Calculated properties

1. monoclinic HfO2 [P21/c], interstitial Mo, net spin 0 μB at charge 0 and 1 μB at charge -1, in a metastable form at charge 0: DD-r2SCAN (remark: a lower electronic state was found; the host also self-traps holes; such values missed their lab check) classical (Franck-Condon) emission energy for radiative hole capture at charge -1 4.19 eV, Franck-Condon photoionization energy for hole release from charge 0 6.53 eV